First-principles data

wurtzite BeO (#186), lanthanum dopant on a beryllium site (La(Be)), in the q = +1 charge state by HSE06 hybrid DFT → distance from La to O (the 3 nearest O) 2.11 Å, stretching force constant between La and O (the 3 nearest O) 16.4 eV/Å², distance from La to O (the 4th nearest O) 2.13 Å, stretching force constant between La and O (the 4th nearest O) 15.1 eV/Å²